Calculated properties

rSCAN gives ScAl3O6 (R3) (-1.5% biaxial strain in the (0001) plane, other dimensions held) a theoretical bandgap of 5.90 eV.
DFT (PBE) predicts that Rb₃Ta₂NbO₉ (#164) has a V/N of 13.5 Å^3/atom.
DFT (PBE) gives LiInPCl (#187) a lattice parameter a of 5.037 Å, a unit-cell edge length c of 4.917 Å, a density of 2.892 g/cm3 and a mean nearest-neighbour distance of 2.458 Å.
WC predicts that tungsten disilicide (#191) has an electronic density of states near the Fermi level (within about 0.2 eV) of 0.429 states/eV per atom, a Fermi velocity averaged over the Fermi surface of 7.931 10⁵ m/s and a ΔE relative to P6222 of 614.5 meV atom⁻¹.
GFN1-xTB (tight binding) predicts that AlB3N4 (Imm2) (at 3 GPa) (remark: doubtful) has a harmonic mean of the directional hole effective masses of 1.314 m_0.
DFT (LDA) predicts that Hf3TiO8 (P-4m2) (on the lattice of Hf3ZrO8) has a theoretical Eg^dir of 2.260 eV.
DFT (PBEsol) gives WMo₂ (#12) (ε_biax = -2% in the (001) plane) a lattice parameter a of 9.223 Å, a cell length b of 4.351 Å, a unit-cell edge length c of 5.460 Å, a density of 13.78 g/cm3, a mean nearest-neighbour distance of 2.662 Å and a shortest W–neighbor distance in the first coordination shell of 2.661 Å.
DFT (PBE) gives Ga2CGe (P63/mmc) a V/N of 14.7 Å^3/atom.
DFT (LDA) predicts that MnFe (#129) (ε_biax = +1.5% in the (001) plane) has an electronic density of states near the Fermi level (within about 0.2 eV) of 1.523 states/eV per atom, a Fermi velocity averaged over the Fermi surface of 1.763 10⁵ m/s, an electron spin polarization in an energy window around EF of 45.84 % and a maximum site-projected spin moment of 2.069 μ_B.
PET-OMAD-S (machine-learned potential) predicts that Ga₄P₂AsSb (#1) (cell parameters taken from In₄P₂AsSb) has a lowest q = 0 optical phonon frequency ν_opt (minus sign if imaginary) of 62.26 cm^-1.
WC predicts that orthorhombic perovskite BTO has a theoretical Eg^dir of 2.863 eV. Experiment gives BaTiO3 (tetragonal, P4mm) a smallest direct gap of 3.05 eV (single crystal, 298 K, from k^2 extrapolation, optical absorption edge).
rigid-ion Morse (force field) predicts that zirconium titanate (#119) (ε_biax = +4.5% in the (001) plane) has a V/N of 13.6 Å^3/atom.
optB86b-vdW gives a sheet of VMoS4 an electronic density of states near the Fermi level (within about 0.2 eV) of 0.542 states/eV per atom.
optB88-vdW predicts that YPt₂Ga₂ (#139) has an electronic density of states near the Fermi level (within about 0.2 eV) of 0.538 states/eV per atom.
DFT (PBEsol) gives Au₃CuSn₄ (#51) (uniaxial [001] strain of +3%) an electronic density of states near the Fermi level (within about 0.4 eV) of 0.368 states/eV per atom.
DFT (LDA) gives CaCdZnS₃ (#156) a me* of 0.16 m_0.
DFT (PBEsol) gives SiC (P63/mmc) a density of 3.983 g/cm3, a mean nearest-neighbour distance of 2.029 Å, a lattice parameter a of 2.854 Å, a unit-cell edge length c of 4.738 Å and a minimum pair distance r_min around Si sites of 2.029 Å. In experiments on SiC (4H, P63mc), the density is 3.2 g/cm³.
DFT (LDA) gives body-centered cubic gold an electronic density of states near the Fermi level (within about 0.2 eV) of 0.295 states/eV per atom, a Fermi velocity averaged over the Fermi surface of 13.62 10⁵ m/s, a C11 of 197.3 GPa, a C12 of 197.0 GPa and a C44 of 94.45 GPa.
DFT (PBE) predicts that Sr₂ScTaO₆ (#38) (remark: doubtful) has a me* of 0.59 m_0.
DFT (PBEsol) gives TaAs (I41md) (+1% biaxial strain in the (001) plane) a V/N of 17.2 Å^3/atom.
DFT (PBEsol) gives SnSi₇C₄Ge₄ (#156) (ε_biax = +1.6% in the (0001) plane, all other strains zero) an electronic density of states near the Fermi level (within about 0.4 eV) of 0.125 states/eV per atom and a direction-averaged in-plane stress σip (positive for tension) of 3.582 GPa.
DFT (PBEsol) predicts that fluorite zirconium dioxide (remark: doubtful) has a theoretical bandgap of 3.34 eV. Measurements on ZrO2 (Fm-3m) find a band gap of 5.8 eV (cubic fluorite, indirect).
DFT (LDA) predicts that dicobalt boride (#140) (ε_biax = +1% in the (001) plane) has a strain perpendicular to the (001) plane of -1.054 %.
MACE-MPA-0 (machine-learned potential) predicts that RhAl₄ (#87) has a B0 of 129 GPa.